Calculated properties

SrNi2Pt3 (P6/mmm, #191) by r2SCAN → mean interband ε″ (800–2500 nm) 51
Nb10Ga6N (P-31m, #162) by r2SCAN → imaginary dielectric function ε_2 (interband only) at 0.5 eV 56, imaginary dielectric function ε_2 (interband only) at 0.75 eV 46, imaginary dielectric function ε_2 (interband only) at 1 eV 38, imaginary dielectric function ε_2 (interband only) at 1.25 eV 30, imaginary dielectric function ε_2 (interband only) at 1.5 eV 28, imaginary dielectric function ε_2 (interband only) at 2 eV 26
Ga4TiO8 (C2/m, #12) by r2SCAN → n-type DOS effective mass 2.1 m₀, electron effective density of states (Nc) at room temperature 7.9e+19 per cm³, energy of the next conduction band above the lowest one 0.79 eV, effective mass (holes) 5.1 m₀, hole DOS mass m_dh 6.4 m₀, N_V (300 K) 4e+20 per cm³
Pt3Ge2 (Cmcm, #63) by r2SCAN → computed energy band gap 0.00 eV
Sr2NiSi2 (C2/m, #12) by r2SCAN → stiffness coefficient c46 13.2 GPa
Zr2ON2 (P1) by r2SCAN → conduction-band effective mass 0.75 m₀
Sr4Zn3In (Pmm2, #25) by r2SCAN → Sr 4d partial density of states at the Fermi level per eV per Sr atom 0.90, Zn 3d partial density of states at the Fermi level per eV per Zn atom 0.006, In 5s partial density of states at the Fermi level per eV per In atom 0.024, In 5p partial density of states at the Fermi level per eV per In atom 0.98
Nb6MoRu5 (Immm, #71) by r2SCAN → formation enthalpy -0.25 eV per atom
Mg5FeCl12 (C2/m, #12) by r2SCAN+U+rVV10 → average Mg Bader charge 1.74 e, average Fe Bader charge 1.36 e, average Cl Bader charge -0.84 e
C13H22O (P21, #4) by r2SCAN+rVV10 → stiffness coefficient c44 4.9 GPa, stiffness coefficient c55 5.9 GPa, stiffness coefficient c66 4.4 GPa, stiffness coefficient c15 1.8 GPa, stiffness coefficient c25 -2.7 GPa, stiffness coefficient c35 0.6 GPa
TiVF6 (R-3) by r2SCAN+U → minimum Ti–F interatomic distance 1.89 Å, minimum V–F interatomic distance 2.03 Å
Y6ZnTe5 (C2/m, #12) by r2SCAN+rVV10 → avg. Bader vol. (Y) 17.4 Å^3, avg. Bader vol. (Zn) 35.0 Å^3, avg. Bader vol. (Te) 40.8 Å^3